Calculated properties

Q: What does r2SCAN+rVV10 give for a shorted capacitor of wurtzite AlN (0001) between Al(111) electrodes (8 cation planes thick, fcc Al strained to fit the film, abrupt single-domain model, polarized from bottom to top, with one N vacancy in the layer of cation plane 4 from the bottom, one per 58 Å², neutral cell, planes counted from the interface that the polarization points away from) (remark: not checked against measurements; an electrode reconstructed)?
A: The density of states at the Fermi level in cation plane 1 is 0.0036 per eV per cation, the density of states at the Fermi level in cation plane 2 is 0.00038 per eV per cation, the density of states at the Fermi level in cation plane 3 is 5.4e-05 per eV per cation, the density of states at the Fermi level in cation plane 4 is 3.2e-05 per eV per cation, the density of states at the Fermi level in cation plane 5 is 4.4e-05 per eV per cation and the density of states at the Fermi level in cation plane 6 is 0.00035 per eV per cation.

Task: estimate the r2SCAN meta-GGA result for As on Ga's site at the P core of the Lomer edge dislocation in GaP (F-43m) (Burgers vector 1/2⟨110⟩, line along ⟨110⟩, glide plane (001), core structure: 5/7 ring, one defect per 15.4 Å of line) (remark: the crystal between the cell's cores is strongly sheared).
Answer: distance from As to its nearest atom (at the core, charge 0) 2.44 Å, Löwdin charge of As (at the core, charge 0) 0.24 e, distance of its best site from the core's centre (charge 0) 3.4 Å and excess Voronoi volume of its best site in the clean core (charge 0) 18.0 %

Q: What does r2SCAN meta-GGA give for an In atom (neighbours O at 2.06, 2.07, 2.12, 2.12 and 2.40 Å; nearest metal Ga at 3.17 Å; 3.98 Å from the defect) at an O vacancy with one H 2.4 Å away (charge 0; as H on metal; the missing O was bonded to 3 In and 1 Ga; the metals nearest to the vacant site are Ga at 1.6 Å, In at 2.3 Å, In at 2.5 Å, In at 3.6 Å and Ga at 3.8 Å) in amorphous In-Ga-Zn oxide (In:Ga:Zn = 3:1:1) (remark: not checked against measurements; a learned potential made the glass; it may ionize in a larger cell; this method's Ga and In couplings were 30 to 70% too small in two measured radicals; the isotropic part lacks core polarization; this form is never the stable one in HSE06)?
A: The isotropic ¹¹⁵In hyperfine coupling is 149 MHz, the principal ¹¹⁵In hyperfine value (smallest in size) is 145 MHz, the principal ¹¹⁵In hyperfine value (middle in size) is 146 MHz and the principal ¹¹⁵In hyperfine value (largest in size) is 155 MHz.

Q: What does RPBE//rev-vdW-DF2 give for the reaction (CH3)3CNH2* → CH3C(CH2)(CH3)NH2* + H* on Mo(110) precovered with 2.9 (CH3)3CN per nm² (1.75 nm² cell) (remark: the clean surface's cell may differ in width)?
A: The energy of the transition state less that on the clean surface, both relative to the gas is 2.11 eV.

Task: estimate the PBEsol ΔSCF on HSE06 geometries result for an O atom (bonded to 2 Al at 1.70 to 1.71 Å with an angle of 137°; 6.1 Å from the defect's centre; 3.6 Å into the amorphous Al2O3 from the other interface) at an O vacancy (charge 0; 6.7 Å into the amorphous Al2O3 from the interface) in a stack of Al2O3/Si(001) interface (remark: atoms' shifts narrowly missed their lab check; one small model of the interface; includes a wider rearrangement of the stack).
Answer: core-level O 1s binding-energy shift (relative to the same atom without the defect) -0.12 eV, initial-state part of the O 1s shift (relative to the same atom without the defect) -0.11 eV and final-state (screening) part of the O 1s shift (relative to the same atom without the defect) -0.01 eV

Q: What does r2SCAN meta-GGA give for an O atom (bonded to 3 Ga; 3.63 Å from the defect) at interstitial H (charge +1; as a hydroxyl; nearest metals Ga at 2.5 Å, Ga at 2.6 Å, Ga at 3.1 Å, Ga at 3.4 Å and Ga at 3.5 Å) in amorphous Ga-Zn-O with Ga:Zn = 5:1 (remark: not checked against measurements; a learned potential made the glass; without the cell's charged background, about 0.2 eV higher per unit of positive charge; with the core hole its sign may differ)?
A: The initial-state O 1s binding-energy shift (relative to its element's mean in the defect-free film) is 0.48 eV and the initial-state O 1s binding-energy shift (relative to the same atom without the defect) is 0.09 eV.

Task: estimate the HSE06 ΔSCF on r2SCAN geometries result for a complex of strontium replacing hafnium and an interstitial copper atom (Sr_{Hf}–Cu_{i}) in baddeleyite-type HfO2 (charge -1, atom: O with 2 Hf at 2.00 to 2.11 Å, 1 Cu at 2.05 Å and 1 Sr at 2.35 Å, 2.1 Å from the defect) (remark: such values missed their lab check).
Answer: core-level O 1s binding-energy shift (relative to the same site in the perfect crystal) -0.50 eV and core-level O 1s binding-energy shift (relative to the mean over O's sites in the perfect crystal) -0.76 eV

Q: What does r2SCAN meta-GGA give for an O atom (bonded to 4 In; 3.19 Å from the defect) at interstitial H (charge +1; as a hydroxyl; nearest metals In at 2.6 Å, In at 2.7 Å, In at 2.8 Å, In at 2.9 Å and In at 3.1 Å) in amorphous In-Zn-O with In:Zn = 5:1 (remark: such values missed their lab check; a learned potential made the glass)?
A: The quadrupole coupling C_Q of ¹⁷O is 2.24 MHz and the field-gradient asymmetry η is 0.60.

Task: estimate the RPBE on r2SCAN geometries result for an interstitial rhodium atom (Rh_{i}) in TiSi (Pnma) (remark: not checked against measurements).
Answer: solution energy (against bulk Rh) 2.43 eV

Q: What does transition-state theory with Eckart tunneling on ωB97M-V//ωB97X-D3(BJ) give for the gas-phase protolysis Ti(NH2)3F + NH3 → Ti(NH2)4 + HF (remark: this method missed its lab check on rates)?
A: The log10 of the reaction probability per collision (100 °C, high-pressure limit) is -16.5, the log10 of the reaction probability per collision (200 °C, high-pressure limit) is -13.2, the log10 of the reaction probability per collision (300 °C, high-pressure limit) is -11.5 and the log10 of the reaction probability per collision (400 °C, high-pressure limit) is -10.4.

Q: What does LAK on r2SCAN geometries give for an O atom (bonded to 2 In and 2 Ga; 3.36 Å from the defect) at interstitial H (charge +1; as a hydroxyl; nearest metals Ga at 2.4 Å, In at 2.6 Å, In at 2.7 Å, In at 2.9 Å and Ga at 3.1 Å) in amorphous In-Ga-O with In:Ga = 1:2 (remark: such values missed their lab check; a learned potential made the glass)?
A: The quadrupole coupling C_Q of ¹⁷O is 4.78 MHz.

Task: estimate the rev-vdW-DF2//r2SCAN+rVV10 result for the reaction O-WCl4* + N2H4 → O-WCl3(NHNH2)* + HCl (co-reactant's ligand exchange; following O-H* + WCl5 → O-WCl4* + HCl; the grafted W is bonded to one O and one OH of the surface) on α-cristobalite SiO2(101) surface with a single-silanol density of 4.9 nm⁻² (A = 1.63 nm² per surface cell) (remark: r2SCAN+rVV10 missed its lab check on barriers; other bonds change too; the saddle may be that of another motion).
Answer: reverse barrier (from the adsorbed products) 0.25 eV and overall barrier (largest rise from any state to a later one, desorption included) 1.68 eV

Task: estimate the HSE06 hybrid DFT result for lanthanum replacing zirconium (LaZr) in t-ZrO2.
Answer: displacement of the La atom from the lattice site (charge +1) 0.06 Å

Task: estimate the optB88-vdW//rev-vdW-DF2 result for the reaction NiCp(NO)* → Ni(cyclo[CCHCHCHCH])(NO)* + H* on Ni/Si-terminated NiSi(111) precovered with 5.2 CH3 per nm² (in-plane cell area 1.16 nm²) (remark: the same calculation in rev-vdW-DF2 missed its lab check on clean surfaces' barriers; the barrier may be too high, as the path starts above the reactants' lowest state; the layer rearranges into a higher form than its reference, and a lower one may exist).
Answer: energy of the transition state relative to the gas-phase reactant 0.96 eV and energy of the transition state less that on the clean surface, both relative to the gas 2.05 eV

Q: What does PBEsol ΔSCF on r2SCAN+rVV10 geometries give for a surface O atom (bonded to 3 La, and to N of the adsorbate; 0.6 Å above the adsorbate-free surface's top heavy atom) beside reacted NF3 (split into NO (with O from the slab, on La and O) and 3 × F (on La)) on clean (0001) surface of hexagonal La2O3 (0.83 nm⁻² coverage) (remark: its lab check passed, but had no case like this; other products may be lower; a little less sure, as it converged slowly)?
A: The core-level O 1s binding energy (from the vacuum level of the adsorbate-free surface, calibrated to one measured line) is 536.89 eV.

Task: estimate the r2SCAN meta-GGA result for As on N's site next to B on Ga's site in wurtzite GaN (P63mc) (charge 0, Cs symmetry, local vibrational mode: the 2nd highest of 5) (remark: may lie within the host's longitudinal optical band).
Answer: harmonic wavenumber 760 cm-1, harmonic wavenumber (¹⁰B in place of ¹¹B at the defect's B) 774 cm-1 and harmonic wavenumber (¹⁵N in place of ¹⁴N at an N 1.65 Å from the defect's B) 756 cm-1

Task: estimate the HSE06 hybrid DFT result for polar orthorhombic (Pca21) Hf0.5Zr0.5O2 with Ga on 3.12% of the cation sites and F on 1.56% of the anion sites (stress-free, one quasi-random Zr16Hf15GaO63F cell) (remark: not checked against measurements).
Answer: mean optical permittivity 4.51

Q: What does r2SCAN meta-GGA give for an interstitial tin atom (Sn_{i}) in cubic BAs (F-43m) (in the lowest-lying minimum on its diffusion path) (remark: not checked against measurements)?
A: The relaxation volume (charge 0) is 39.6 Å³.

Task: estimate the r2SCAN+rVV10 on rev-vdW-DF2 geometries result for an ordered monolayer of the thiol C4H10S (R-SH → RS* + ½ H2, R = butyl) on Ta-terminated (0001) face of θ-TaN (2-molecule cell, 5.38 molecules/nm²) (remark: not checked against measurements; the uncoated surface has a lower, rebuilt form).
Answer: reaction energy per molecule (from the uncoated surface and the gas, negative if favourable) -3.12 eV

Q: What does TASK give for interstitial H near the interface of pseudomorphic Si on Si0.75Ge0.25(001) (4.1 Å into the Si0.75Ge0.25 from interface 1, bonded to 2 Si at charge +1, bonded to 1 Si at charge -1) (remark: one site in one model; shallow levels aren't counted)?
A: The stable charge with the Fermi level at the VBM of Si0.75Ge0.25 is 1 e and the stable charge with the Fermi level at the CBM of Si0.75Ge0.25 is -1 e.

Task: estimate the optB86b-vdW on r2SCAN geometries result for molybdenum diffusion by exchange with a vacancy in Ru2Al3 (I4/mmm) (substitutional on the Ru site, paired with a Ru vacancy, chemical potentials limited by the elemental phases or spontaneous vacancy formation, competing compounds neglected) (remark: the same calculation in r2SCAN missed its lab check; an upper bound; diffusion in real samples may be far faster).
Answer: activation energy of diffusion with equilibrium vacancies (Ru-rich) 5.18 eV and activation energy of diffusion with equilibrium vacancies (Al-rich) 3.51 eV

Q: What does HSE06 hybrid DFT give for Li on Ga's site next to interstitial H in β-Ga2O3 (C2/m) (charge 0, spin 1/2, on the Ga site with 4 O at a mean 1.84 Å, about C1 symmetry, nucleus: Ga with 6 O at 1.92 to 2.08 Å, 2.0 Å from the atom with the most spin)?
A: The net spin on the atom (in its Voronoi cell) is -0.006 electrons, the net s spin on the atom (in its PAW sphere) is -0.003 electrons and the net p spin on the atom (in its PAW sphere) is -0.006 electrons.

Q: What does HSE06 hybrid DFT give for interstitial H near the GeO2/Ge(001) interface (d = 0.3 Å from interface 2 into a-GeO2, bonding: 1 O (q = +1), 1 O (q = -1)) (remark: one site in one model; the H stays a proton, with its electrons on the stack's own atoms; this method missed its lab check)?
A: The isotropic Ge-73 hyperfine coupling of the atom with the most spin (charge state 0) is -430.9 MHz.

Q: What does HSE06 on r2SCAN geometries give for an O atom (bonded to 4 In at 2.14 to 2.20 Å) in glassy In2O3 (defect-free quenched configuration #7) (remark: such values missed their lab check; a learned potential made the glass)?
A: The quadrupole coupling C_Q of ¹⁷O is 2.66 MHz.

Q: What does HSE06 ΔSCF on r2SCAN+rVV10 geometries give for a Hf atom (in a molecule with no bond to the surface; bonded to 12 C) of intact adsorbed HfCp2Me2 on amorphous Al2O3 with 7.2 OH per nm² (coverage 0.90 per nm²) (remark: not checked against measurements; one small patch, and a learned potential made the glass; the surface is metastable, as it has a lower form; less sure for a transition metal in a compound)?
A: The core-level Hf 4f7/2 binding-energy shift (relative to Hf bonded to 12 C in gaseous HfCp2Me2) is -0.64 eV.

Q: What does ωB97M-V/SMD//B3LYP-D4 give for the aqueous cleavage of the Ga-O bond of Ga(OH)2(H2O)-OZn(OH)(H2O)2 (a cluster model of an oxide of In, Ga, Zn or Sn, such as IGZO or ITO) by HCl (3 further explicit waters, etchant at 1 mol/L, its parts already together, a path on which the metal first binds the new group) (remark: this method missed its lab check; includes the metal's uptake of water; the metal may hold too few waters; forms with a further bridge, which can be much lower, were left out)?
A: The Gibbs energy of the reactant complex relative to the separated reactants (25 °C) is -76.0 kJ/mol, the Gibbs energy of the first transition state relative to the separated reactants (Ga-Cl forms, 25 °C) is -51.0 kJ/mol, the Gibbs energy of the intermediate relative to the separated reactants (with the bond whole and a new group other than water on the metal, 25 °C) is -61.5 kJ/mol and the Gibbs energy of the product complex relative to the separated reactants (25 °C) is -42.7 kJ/mol.

Q: What does r2SCAN meta-GGA give for interstitial Co in amorphous LaAlO3 (charge: +2, configurational average over supercells) (remark: a learned potential made the glass)?
A: The Bader charge of Co (at the start of migration) is 1.29 e, the net spin moment (at the start of migration) is 3 μB, the distance from Co to its nearest atom (at the start of migration) is 1.96 Å and the strain energy of the glass (at the start of migration) is 3.66 eV.

Q: What does LAK on r2SCAN geometries give for an O atom (bonded to 4 In; 2.75 Å from the defect) at an O vacancy holding one H (charge +1; as H on metal; the missing O was bonded to 4 In; nearest metals In at 1.9 Å, In at 2.1 Å, In at 2.4 Å, In at 2.6 Å and In at 3.3 Å) in amorphous In-Zn-O with In:Zn = 2:1 (remark: such values missed their lab check; a learned potential made the glass)?
A: The quadrupole coupling C_Q of ¹⁷O is -2.18 MHz.

Task: estimate the harmonic transition-state theory on rev-vdW-DF2 result for the reaction Co(acac)3* + O* → Co(acac)2* + CH3C(O)2CHC(CH3)O* on Co(0001) (acac: acetylacetonate) (remark: this method missed its lab check on barriers; the barrier may be far too high, as the path may not begin at the reactant's lowest pose; DFT didn't follow the whole path).
Answer: log10 of the forward rate constant in s⁻¹ (200 °C, per site at unit coverages) -6.3, log10 of the forward rate constant in s⁻¹ (300 °C, per site at unit coverages) -2.9, log10 of the forward rate constant in s⁻¹ (400 °C, per site at unit coverages) -0.5 and log10 of the backward rate constant in s⁻¹ (300 °C, per site at unit coverages) 1.3

Task: estimate the r2SCAN+rVV10 result for an electrically neutral 180° domain boundary in a monolayer of SiTe in the SnS structure type (inter-row starting position, two domain walls per 6 cells) (remark: not checked against measurements; the gap closes, so it's sensitive to the k-mesh; the wall may be at a saddle, and functionals differ widely).
Answer: wall energy (negative if stripes are preferred) 95.56 meV/Å

Task: estimate the ωB97M-V/SMD//B3LYP-D4 with no outer waters result for the aqueous equilibrium [Ir(H2O)6]³⁺ + C5H7O2⁻ ⇌ [Ir(C5H7O2)(H2O)4]²⁺ + 2 H2O (ligand, in any protonation state: acetylacetonate) (remark: this method missed its lab check; the method's mean absolute error on like measurements is 9.3 log units).
Answer: log10 of the binding constant at 25 °C 28.7 and standard Gibbs energy of reaction at 25 °C -163.7 kJ/mol

Q: What does HSE06 hybrid DFT give for Si_Se in free-standing monolayer 1T-HfSe2 (remark: such sites, shapes and spins missed their lab check)?
A: The net spin moment (charge +2) is 0.0 μB, the distance from the Si atom to its nearest neighbour, Se (charge +2) is 2.43 Å, the Bader charge of the Si atom (charge +2) is 0.12 e, the net spin moment (charge +1) is 1 μB, the distance from the Si atom to its nearest neighbour, Se (charge +1) is 2.51 Å and the Bader charge of the Si atom (charge +1) is -0.36 e.